Computed values

| Crystal | Space group | Case | Method | Remark | Result |
|---|---|---|---|---|---|
| hexagonal MgB2 | - | - | r2SCAN (VASP) | not checked against measurements | ρλ along the a axis at constant λ 8.63 ×10⁻¹⁶ Ω m²; ρ₀λ product along c (constant mean free path approximation) 11.0 ×10⁻¹⁶ Ω m²; ρλ averaged over directions at constant λ 9.31 ×10⁻¹⁶ Ω m² |
| V2H | I41/amd | r2SCAN structure | r2SCAN | - | ρλ along the a axis at constant λ 6.86 ×10⁻¹⁶ Ω m²; ρ₀λ product along c (constant mean free path approximation) 10.1 ×10⁻¹⁶ Ω m²; resistivity-mean free path product ρλ in the constant-λ approximation (from the orientationally averaged conductivity) 7.67 ×10⁻¹⁶ Ω m² |
| ScPtP | Pnma, No. 62 | r2SCAN structure, axes b < a < c | r2SCAN | its Fermi surface is small, so slight doping could change this greatly | ρλ along the a axis at constant λ 182 ×10⁻¹⁶ Ω m²; resistivity–mean free path product for transport along b, constant-λ approximation 122 ×10⁻¹⁶ Ω m²; ρ₀λ product along c (constant mean free path approximation) 178 ×10⁻¹⁶ Ω m²; resistivity-mean free path product ρλ in the constant-λ approximation (from the orientationally averaged conductivity) 155 ×10⁻¹⁶ Ω m² |
| Sc3P2 | Pnma, No. 62 | r2SCAN structure, axes b < a < c | PBEsol | - | ρλ along the a axis at constant λ 45.7 ×10⁻¹⁶ Ω m²; resistivity–mean free path product for transport along b, constant-λ approximation 17.2 ×10⁻¹⁶ Ω m²; ρ₀λ product along c (constant mean free path approximation) 64.4 ×10⁻¹⁶ Ω m²; resistivity-mean free path product ρλ in the constant-λ approximation (from the orientationally averaged conductivity) 31.4 ×10⁻¹⁶ Ω m² |
| Mg2Ir5BeB2 | P4/mbm, No. 127 | r2SCAN structure | r2SCAN with spin–orbit coupling | - | ρλ along the a axis at constant λ 29.3 ×10⁻¹⁶ Ω m²; ρ₀λ product along c (constant mean free path approximation) 6.82 ×10⁻¹⁶ Ω m²; resistivity-mean free path product ρλ in the constant-λ approximation (from the orientationally averaged conductivity) 14.0 ×10⁻¹⁶ Ω m² |
| cubic YSn3 | - | r2SCAN structure | PBEsol | - | ρλ at constant λ 9.31 ×10⁻¹⁶ Ω m² |
| Mg2Au | Pnma, No. 62 | r2SCAN structure, axes b < a < c | r2SCAN with spin–orbit coupling | - | ρλ along the a axis at constant λ 12.8 ×10⁻¹⁶ Ω m²; resistivity–mean free path product for transport along b, constant-λ approximation 10.7 ×10⁻¹⁶ Ω m²; ρ₀λ product along c (constant mean free path approximation) 11.1 ×10⁻¹⁶ Ω m²; resistivity-mean free path product ρλ in the constant-λ approximation (from the orientationally averaged conductivity) 11.5 ×10⁻¹⁶ Ω m² |
| LuTe3 | Cmcm, No. 63 | r2SCAN structure, axes a < c < b | r2SCAN with spin–orbit coupling | without dispersion, so weakly bound layers or chains may lie too far apart | ρλ along the a axis at constant λ 14.1 ×10⁻¹⁶ Ω m²; resistivity–mean free path product for transport along b, constant-λ approximation 4990 ×10⁻¹⁶ Ω m²; ρ₀λ product along c (constant mean free path approximation) 14.1 ×10⁻¹⁶ Ω m²; resistivity-mean free path product ρλ in the constant-λ approximation (from the orientationally averaged conductivity) 21.1 ×10⁻¹⁶ Ω m² |
| Sc2Ru12P7 | P-6, No. 174 | r2SCAN structure | LAK | - | ρλ along the a axis at constant λ 51.2 ×10⁻¹⁶ Ω m²; ρ₀λ product along c (constant mean free path approximation) 14.3 ×10⁻¹⁶ Ω m²; resistivity-mean free path product ρλ in the constant-λ approximation (from the orientationally averaged conductivity) 27.6 ×10⁻¹⁶ Ω m² |
| LiNi2Si | Fm-3m, No. 225 | - | HSE06 | not checked against measurements; this method has a lower state, which isn't used | ρλ at constant λ 6.34 ×10⁻¹⁶ Ω m² |
| B2 TiRe | - | - | r2SCAN | not checked against measurements | ρλ at constant λ 6.27 ×10⁻¹⁶ Ω m² |
| B2 LuAu | Pm-3m, No. 221 | r2SCAN structure | LAK | - | ρλ at constant λ 10.8 ×10⁻¹⁶ Ω m² |
| Y2Rh3Ge | R-3m | r2SCAN structure | PBEsol | - | ρλ along the a axis at constant λ 20.3 ×10⁻¹⁶ Ω m²; ρ₀λ product along c (constant mean free path approximation) 7.92 ×10⁻¹⁶ Ω m²; resistivity-mean free path product ρλ in the constant-λ approximation (from the orientationally averaged conductivity) 13.3 ×10⁻¹⁶ Ω m² |
| Ni2Zn3Si | Fd-3m, No. 227 | r2SCAN structure | r2SCAN | - | ρλ at constant λ 12.8 ×10⁻¹⁶ Ω m² |
| low-temperature Ni3Sn2 | - | r2SCAN structure, axes b < a < c | PBEsol | - | ρλ along the a axis at constant λ 10.0 ×10⁻¹⁶ Ω m²; resistivity–mean free path product for transport along b, constant-λ approximation 16.9 ×10⁻¹⁶ Ω m²; ρ₀λ product along c (constant mean free path approximation) 19.3 ×10⁻¹⁶ Ω m²; resistivity-mean free path product ρλ in the constant-λ approximation (from the orientationally averaged conductivity) 14.3 ×10⁻¹⁶ Ω m² |
| Li2CuSn | F-43m, No. 216 | r2SCAN structure | LAK | - | ρλ at constant λ 11.2 ×10⁻¹⁶ Ω m² |
| LiCu2Ge | Fm-3m, No. 225 | r2SCAN structure | PBEsol | - | ρλ at constant λ 9.32 ×10⁻¹⁶ Ω m² |
| Y2MgGe2 | P4/mbm | r2SCAN structure | r2SCAN with spin–orbit coupling | - | ρλ along the a axis at constant λ 47.0 ×10⁻¹⁶ Ω m²; ρ₀λ product along c (constant mean free path approximation) 23.8 ×10⁻¹⁶ Ω m²; resistivity-mean free path product ρλ in the constant-λ approximation (from the orientationally averaged conductivity) 35.5 ×10⁻¹⁶ Ω m² |
| YOsB4 | Pbam, No. 55 | r2SCAN structure, axes c < a < b | LAK | - | ρλ along the a axis at constant λ 26.4 ×10⁻¹⁶ Ω m²; resistivity–mean free path product for transport along b, constant-λ approximation 29.8 ×10⁻¹⁶ Ω m²; ρ₀λ product along c (constant mean free path approximation) 36.7 ×10⁻¹⁶ Ω m²; resistivity-mean free path product ρλ in the constant-λ approximation (from the orientationally averaged conductivity) 30.4 ×10⁻¹⁶ Ω m² |
| CaGe | Cmcm, No. 63 | r2SCAN structure, axes c < a < b | LAK | - | ρλ along the a axis at constant λ 34.9 ×10⁻¹⁶ Ω m²; resistivity–mean free path product for transport along b, constant-λ approximation 59.8 ×10⁻¹⁶ Ω m²; ρ₀λ product along c (constant mean free path approximation) 22.4 ×10⁻¹⁶ Ω m²; resistivity-mean free path product ρλ in the constant-λ approximation (from the orientationally averaged conductivity) 33.4 ×10⁻¹⁶ Ω m² |
| Os2Al3 | I4/mmm, No. 139 | - | LAK | not checked against measurements | ρλ along the a axis at constant λ 12.3 ×10⁻¹⁶ Ω m²; ρ₀λ product along c (constant mean free path approximation) 40.6 ×10⁻¹⁶ Ω m²; ρλ averaged over directions at constant λ 16.1 ×10⁻¹⁶ Ω m² |
| SrAl2Ge2 | P-3m1 | r2SCAN structure | r2SCAN | its Fermi surface is small, so slight doping could change this greatly; it has a gap, or nearly one, in some functional, so may be no metal | ρλ along the a axis at constant λ 211 ×10⁻¹⁶ Ω m²; ρ₀λ product along c (constant mean free path approximation) 604 ×10⁻¹⁶ Ω m²; resistivity-mean free path product ρλ in the constant-λ approximation (from the orientationally averaged conductivity) 269 ×10⁻¹⁶ Ω m² |
| B2 AuZn | Pm-3m | - | PBEsol | not checked against measurements; the lattice has imaginary phonons at 295 K in one or more functionals | ρλ at constant λ 8.16 ×10⁻¹⁶ Ω m² |
| ZrCu2Cd | Fm-3m, No. 225 | r2SCAN structure | PBEsol | - | ρλ at constant λ 15.9 ×10⁻¹⁶ Ω m² |